## SiO(C7H4O3)(OH)2²⁻ ion in water solution, tetrahedral, singlet, ligand bound by 1 phenolic O; ligand, in any protonation state: salicylate
ωB97M-V/SMD//B3LYP-D4 with no outer waters results
WBI(Si–O), ligand phenolic group: 0.59
Si–oxo Wiberg bond index: 1.11
smallest Si–O(hydroxide) Wiberg bond index (WBI): 0.67
largest Wiberg index between silicon and any coordinated OH⁻: 0.71